Relaxed structures from a DFT study of the gas-phase insertion Ta(CH3)3Cl2 + SiCl2 → Ta(SiCl2CH3)(CH3)2Cl2

They can include metastable forms and fragments. Learned potentials proposed many of the starting structures.

A free molecule (3 C, 4 Cl, 9 H, 1 Si and 1 Ta atoms, singlet), relaxed in ωB97X-D3(BJ):
18
pbc="F F F"
Ta -0.502 -0.496 0.429
C -0.074 -1.239 2.378
H -0.473 -2.254 2.529
H 1.029 -1.287 2.469
H -0.454 -0.572 3.168
C -2.592 -0.266 0.079
H -3.081 -0.571 1.025
H -2.952 -0.919 -0.731
H -2.875 0.773 -0.147
C 2.219 1.784 -1.403
H 1.642 2.632 -1.009
H 2.529 1.999 -2.437
H 3.125 1.656 -0.79
Si 1.21 0.229 -1.363
Cl 2.285 -1.168 -2.423
Cl -0.601 0.588 -2.383
Cl -0.282 -2.575 -0.518
Cl -0.152 1.687 1.131
